Calculations on an Rh atom inserted into amorphous W4N (initially placed in the largest voids and relaxed, averaged over sites) with r²SCAN (remark: not checked against measurements; a learned potential made the glass) yield a solution energy relative to bulk Rh of 0.38 eV.
Calculations on Zr-site Ti in ZrN (space group #225) (element-rich limits at μ_i = μ_i(pure element) or where a vacancy formation energy reaches zero, other compounds neglected) with PBEsol on r2SCAN geometries (remark: not checked against measurements) yield a dissolution energy of Ti from bulk Ti (Zr-rich) of -0.02 eV and a dissolution energy of Ti from bulk Ti (N-rich) of -2.99 eV.
With r²SCAN, we obtain for the Ru interstitial in NiSi (space group #62) (remark: not checked against measurements; it pushes an atom of Ni off its site) a solution energy of Ru relative to bulk Ru of 0.58 eV.
Calculations on an Ru atom inserted into amorphous Ta36Si14N50 (initially placed in the largest voids and relaxed, averaged over sites) with RPBE on r2SCAN geometries (remark: not checked against measurements; a learned potential made the glass; the glass settled further at some sites) yield a solution energy relative to bulk Ru of 0.58 eV.
Calculations on an extra Rh atom in amorphous NbN (relaxed from the largest voids, mean over sites) with PBEsol on r2SCAN geometries (remark: not checked against measurements; a learned potential made the glass; the glass settled further at some sites) yield a solution energy relative to bulk Rh of 0.09 eV.
Calculations on one H2 molecule in amorphous hydrogenated silicon carbonitride (a-SiCN:H) containing 39 at.% hydrogen (Si36N22C28H54 model) (at the minimum-energy site of one simulation cell, centre 2.61 Å from the closest atom of the guest-free glass, closest contact H···H = 2.62 Å) with rev-vdW-DF2 on r2SCAN+rVV10 geometries (remark: not checked against measurements; the glass is a bond-switching model) yield a dissolution energy (referenced to the free gas, negative if favorable) of -0.13 eV.
With r2SCAN+rVV10, we obtain for one N2 molecule in amorphous HfO2 (at one cell's lowest site, centred 2.18 Å from the nearest atom of the undisturbed glass, closest contact N to O 2.34 Å) (remark: not checked against measurements; a learned potential made the glass; for the intact gas, which may also react with the glass) a dissolution energy (referenced to the free gas, negative if favorable) of 1.33 eV and a zero-point energy (ZPE) contribution to the energy of solution of 0.08 eV.
With HSE06 on r2SCAN geometries, we obtain for an added Ni atom in a-SiCN:H (H content 39 at.%) (charge state -1, E_F at midgap, averaged over the lowest-energy site of each cell) (remark: not checked against measurements; the glass is a bond-switching model) an insertion energy relative to an isolated Ni atom of -1.42 eV.
Calculations on an interstitial Al atom in a-SiC:H with 42% H (charge state +1, E_F at midgap, averaged over the lowest-energy site of each cell) with r2SCAN+rVV10 on r2SCAN geometries (remark: not checked against measurements; the glass is a bond-switching model) yield a solution energy relative to bulk Al of 1.51 eV and an insertion energy relative to an isolated Al atom of -2.23 eV.
Calculations on an Cu atom inserted into amorphous HfO2 (charge state +2, E_F at midgap, averaged over the lowest-energy site of each cell) with r²SCAN (remark: not checked against measurements; a learned potential made the glass; the glass settled further in some cells) yield a solution energy relative to bulk Cu of 1.64 eV and an insertion energy relative to an isolated Cu atom of -2.26 eV.
With HSE06 on r2SCAN geometries, we obtain for an La atom inserted into amorphous SiO2 (charge state +1, E_F at midgap, averaged over the lowest-energy site of each cell) (remark: not checked against measurements; a learned potential made the glass) an insertion energy relative to an isolated La atom of -5.50 eV.
Calculations on an extra In atom in borosilicate glass with four B to 15 Si (charge state +1, E_F at midgap, averaged over the lowest-energy site of each cell) with DD-PBE0 on r2SCAN geometries (remark: not checked against measurements; the glass is a bond-switching model) yield an insertion energy relative to an isolated In atom of -2.29 eV.